Simulation summary

compound  symmetry  system  theory  remark  result
Ag  -  silver-vacancy-assisted migration of silver-site chromium, path: the lowest for long-range travel  r²SCAN  a rival form or path lies close; the same calculation in PBEsol missed its lab check  lowest principal value of the saddle's elastic dipole less the ground state's orientation average (positive if it expands the crystal) -0.5 eV; middle principal value of the saddle's elastic dipole less the ground state's orientation average (positive if it expands the crystal) 0.9 eV; highest principal value of the saddle's elastic dipole less the ground state's orientation average (positive if it expands the crystal) 5.3 eV
Mg3CdTe4  P-43m  Li on Mg's site, an ordered alloy  HSE06  -  distance from the Li atom to its nearest neighbour, Te (charge +1) 2.60 Å; displacement of the Li atom from the lattice site (charge +1) 0.55 Å
reaction AlCpI2* → AlI2* + (Cp)* on Al-terminated Ni2Al3(10-11)  -  -  rev-vdW-DF2  this method missed its lab check; an adsorbate's ring lies on the surface, and has nearly left its metal  activation barrier from the adsorbed reactant 0.55 eV
argutite (GeO2)  -  substitutional copper on the germanium site (Cu(Ge)), charge 0, spin 3/2, about Cs symmetry, nucleus: O with 2 Ge at 1.84 to 1.86 Å and 1 Cu at 1.90 Å, 1.9 Å from the atom with the most spin  PBEsol on HSE06 geometries  not a gapped ground state in this method  isotropic ¹⁷O hyperfine coupling a -18.3 MHz; axial ¹⁷O hyperfine coupling b (A∥ = a + 2b) -6.69 MHz; quadrupole coupling eQVzz/h of ¹⁷O 7.27 MHz; net spin on the atom (in its Voronoi cell) 0.167 electrons
bare Al(111)  -  band of the C-C stretch of CH bonded to two C and Ru (mixed with the bend of CH bonded to two C and Ru; the higher in wavenumber of 2 such; 2 modes per cell) at the reacting site after the step RuCp2 → Ru(C5H5)* + C5H5*, 1.1 nm² cell  r2SCAN+rVV10  the product may have lower forms  mean length of the stretching bonds 1.427 Å; Cartesian force constant between the bond's two atoms (along the bond) 27.6 eV/Å²; share of the named motion in the band 76 %
β-Si3N4  -  boron–vacancy defect pair (B(Si)–Vac(N)), nitrogen site having 3 silicon neighbours, mean distance 1.73 Å, excess of spin-up over spin-down worth 0 μB at charge 0 and 1 μB at charge -1  r2SCAN + one-dimensional multiphonon theory with HSE06 coupling  one charge is never the lowest (negative U); from an extrapolated curve; such values missed their lab check badly, and real capture can be far faster  direct multiphonon capture cross-section at 300 K (electron capture at charge 0) 9.8e-16 cm²
amorphous In-Ga-Zn oxide (In:Ga:Zn = 2:1:3)  -  Zn atom (bonded to 4 O; 3.45 Å from the defect) at interstitial H (charge +1; as a hydroxyl; nearest metals Zn at 2.5 Å, Zn at 2.5 Å, Zn at 2.6 Å, In at 2.7 Å and In at 3.2 Å)  LAK on r2SCAN geometries  such values missed their lab check; a learned potential made the glass; includes a lasting rearrangement of the glass  quadrupole coupling C_Q of ⁶⁷Zn 51.5 MHz
AlV2C  P63/mmc, #194  substitutional molybdenum on the aluminum site (Mo(Al))  PBEsol on r2SCAN geometries  not checked against measurements  solution energy (against bulk Mo and bulk Al) 1.17 eV
In-Ga-Zn oxide (amorphous, 10:1:1 metal atomic ratio)  -  Ga atom (bonded to 4 O; to 5 O without the defect; 3.19 Å from the defect) at interstitial H (charge -1; as a hydroxyl; nearest metals In at 2.4 Å, In at 2.5 Å, In at 2.7 Å, In at 2.9 Å and Ga at 3.2 Å)  r²SCAN  not checked against measurements; a learned potential made the glass; it may ionize in a larger cell; metals trap two of the electrons, and in HSE06 such forms are almost never as stable as charge +1; includes a lasting rearrangement of the glass; without the cell's charged background, about 0.2 eV higher per unit of positive charge; with the core hole its sign may differ  initial-state Ga 1s binding-energy shift (relative to its element's mean in the defect-free film) 0.02 eV; initial-state Ga 1s binding-energy shift (relative to the same atom without the defect) -0.02 eV
In-Ga-Zn oxide (amorphous, 2:3:1 metal atomic ratio)  -  O atom (neighbours Ga at 1.90 Å (which has 4 O), Zn at 2.03 Å (4 O), In at 2.08 Å (4 O), In at 2.41 Å (5 O); 2.58 Å from the defect) at an O vacancy (charge +2; the missing O was bonded to 4 In; nearest metals In at 2.0 Å, In at 2.3 Å, In at 2.3 Å, In at 2.4 Å and Ga at 3.8 Å)  r²SCAN  such values missed their lab check; a learned potential made the glass; includes a lasting rearrangement of the glass  quadrupole coupling C_Q of ¹⁷O -3.62 MHz; field-gradient asymmetry η 0.57
F-terminated m-ZrO2(-111) (18.0 F nm⁻²)  -  reaction Zr* + 4 F* + 2 iPrOH(g) → Zr vacancy + ZrF2(OiPr)2(g) + 2 HF(g) at a top Zr atom (originally bonded to 6 F; already out on the surface, 6.4 Å from its lattice site), restructured surface, 1.33 nm² supercell  ωB97M-V//r2SCAN+rVV10  r2SCAN+rVV10 missed its lab check on which materials etch; the last uptake includes an O atom's return to its site; the surface has many rebuilt forms, and lower ones may exist; the surface is metastable, as it has a lower form  overall reaction energy per atom removed 3.25 eV
BAs  F-43m  under a constant hydrostatic pressure of 8 GPa, in tension along [100], other stresses relaxed, stress and strain counted from the hydrostatic state  PBEsol  -  true tensile stress (at 1% tensile strain) 2.71 GPa; true tensile stress (at 2.5% tensile strain) 6.78 GPa; true tensile stress (at 5% tensile strain) 13.7 GPa; true tensile stress (at 7.5% tensile strain) 20.5 GPa; true tensile stress (at 10% tensile strain) 27.2 GPa; true tensile stress (at 12.5% tensile strain) 33.6 GPa
amorphous In-Ga-Zn oxide (In:Ga:Zn = 3:2:1)  -  Ga atom (bonded to 4 O; 2.77 Å from the defect) at an O vacancy holding two H (charge +2; as one H on metal and a hydroxyl; the missing O was bonded to 2 In and 1 Ga; nearest metals In at 2.0 Å, In at 2.1 Å, Ga at 2.8 Å, Ga at 3.0 Å and Ga at 3.4 Å)  r²SCAN  not checked against measurements; a learned potential made the glass; without the cell's charged background, about 0.2 eV higher per unit of positive charge; with the core hole its sign may differ  initial-state Ga 1s binding-energy shift (relative to its element's mean in the defect-free film) 0.12 eV; initial-state Ga 1s binding-energy shift (relative to the same atom without the defect) 0.17 eV
Si  -  aluminum–nitrogen defect pair (Al(Si)–N(Si)), charge -1, Cs symmetry, local vibrational mode: the 2nd highest of 2  r²SCAN  -  harmonic wavenumber 643 cm-1; harmonic wavenumber (64-site cell, one k-point) 636 cm-1; harmonic wavenumber (¹⁵N in place of ¹⁴N at the defect's N) 627 cm-1
free-standing 2H-MoS2 monolayer with an Nb interstitial inside the layer  -  -  rev-vdW-DF2  the same atoms are lower as another defect; not checked against measurements  binding energy of the free neutral atom to the sheet (positive if bound) 3.14 eV
Ta4N3  I4/mmm  Zn on Ta's site, vacancy-ordered rock-salt structure, the lowest of the inequivalent sites  r²SCAN  not checked against measurements; the ideal crystal is unstable in this method  solution energy (against bulk Zn and bulk Ta) 1.66 eV
ordered AlSb0.5As0.5  P-4m2, #115  substitutional iridium on the aluminum site (Ir(Al)), atomically ordered alloy  r2SCAN+rVV10 with HSE06 band edges  spin-orbit coupling matters here, and is left out; less sure for a partly filled d or f shell; a charge may not be stable  transition level above valence band (+2/+1) 0.08 eV; transition level below conduction band (+2/+1) 1.25 eV; transition level above valence band (0/-1) 1.22 eV; transition level below conduction band (0/-1) 0.11 eV
H-occupied O vacancy in amorphous Sn-Zn oxide with Sn:Zn = 1:2  -  averaged over sites  HISS + transition-state theory with r2SCAN prefactors  a learned potential made the glass; not checked against measurements  log10 of the lowest-barrier hop's rate per second (charge +1, from H on metal to a hydroxyl, at 100 °C) -2.0; log10 of the lowest-barrier hop's rate per second (charge +1, from H on metal to a hydroxyl, at 250 °C) 2.3; log10 of the lowest-barrier hop's rate per second (charge +1, from H on metal to a hydroxyl, at 400 °C) 4.8
corundum (Al2O3)  -  gallium–lanthanum defect pair (Ga(Al)–La(Al)), charge +2, spin 1, about C1 symmetry, nucleus: Al with 6 O at 1.78 to 2.24 Å, 6.63 Å from the atom with the most spin  PBEsol on HSE06 geometries  -  quadrupole coupling eQVzz/h of ²⁷Al -7.57 MHz; net spin on the atom (in its Voronoi cell) -0.002 electrons
InN (P63mc) with Si on 1.39% of the In sites (4.5×10²⁰ cm⁻³)  -  periodic array of neutral dopants, at the undoped r2SCAN lattice, no spin-orbit coupling  r²SCAN  not checked against measurements  band velocity relative to the undoped band's (corrected for the array's band folding, at the Fermi surface) 0.99; spectral weight kept by the unfolded band (at the Fermi surface) 98 %; share of the band on Si (at the Fermi surface) 0.3 %; share of the band on the replaced atom before doping (at the Fermi surface) 0.6 %
hexagonal 2H-WS2 (P63/mmc) with S sites 2.08% occupied by F (7.7×10²⁰ dopants/cm³)  -  bulk layered crystal, periodic array of neutral dopants, at the undoped r2SCAN+rVV10 lattice, site symmetry m  r2SCAN+rVV10  not checked against measurements; another form is close in energy, and other methods may prefer it  mean linear lattice strain if the cell were freed -0.089 %; lattice strain along c if the cell were freed -0.069 %; lattice strain perpendicular to c if the cell were freed -0.099 %; linear lattice strain per dopant density -1.16 Å³; calculated change in the band gap from the dopants' lattice strain alone -0.002 eV
LiF(100) facet  -  reaction Li(CF3COO)* → Li vacancy + Li(CF3COO)(g) at a top Li atom (originally bonded to 5 F), periodic surface cell, 1.18 nm² in area  ωB97M-V//r2SCAN+rVV10  not checked against measurements  desorption energy of the etch product 3.19 eV
H3O⁺-assisted cleavage of the Si–N bond of Si(NH2)2(OH)-NHSiH3 (a Si3N4 model cluster) by H3PO4 in water  -  associative route in 1 M pre-associated etchant with 3 extra explicit solvent waters  PBE0-D3(BJ)/SMD//B3LYP-D4  this method missed its lab check  Gibbs energy of the reactant complex relative to the separated reactants (25 °C) -35.7 kJ/mol; Gibbs energy of the first transition state relative to the separated reactants (Si-O forms, 25 °C) -27.5 kJ/mol; Gibbs energy of the second transition state relative to the separated reactants (H transfer, 25 °C) -51.2 kJ/mol; Gibbs energy of the second intermediate relative to the separated reactants (adduct, 25 °C) -65.8 kJ/mol; Gibbs energy of the third transition state relative to the separated reactants (H transfer, 25 °C) -55.2 kJ/mol
hydrolytic Si–N scission by the acid H3O⁺(aq) in a Si(NHSiH3)2F-NHSiH3 cluster representing silicon nitride  -  explicit solvation by 3 further H2O, 1 mol dm⁻³ etchant, by an associative mechanism  DLPNO-CCSD(T)/CBS//B3LYP-D4 plus ωB97M-V/SMD solvation  this method missed its lab check; the change with temperature is unreliable; ωB97M-V's Si-N barriers are far below those from measured etch rates  log10 of the Eyring rate per bond in s⁻¹ (80 °C, 1 mol/L of etchant) 4.5; log10 of the Eyring rate per bond in s⁻¹ (160 °C, 1 mol/L of etchant) 4.4